First-principles data

- silicon carbide (space group F-43m, no. 216), Ga substituting for Si at the C core of a 30° Shockley partial, Burgers vector 1/6⟨112⟩, line along ⟨110⟩, glide plane (111), core structure: glide set, with its core atoms paired along the line, one defect per 12.3 Å of line: dielectric-dependent r²SCAN hybrid on r²SCAN geometries (remark: the same calculation in r2SCAN missed its lab check in Si) binding energy to the dislocation in charge state -1 (positive = attractive) 0.45 eV
- gallium nitride (space group P6<sub>3</sub>mc, no. 186), Ga-site Be at an a-type TED, Burgers vector 1/3⟨11-20⟩, line along [0001], glide plane (1-100), core structure: 5/7 ring, one defect per 10.4 Å of line: HSE06 on r²SCAN geometries (remark: the same calculation in r2SCAN missed its lab check in Si) binding energy to the dislocation, positive if they attract, Fermi level 51% of the way up the gap, charge +1 at the core and -1 in the bulk 2.07 eV, binding energy to the dislocation in charge state -1 (positive = attractive) 1.08 eV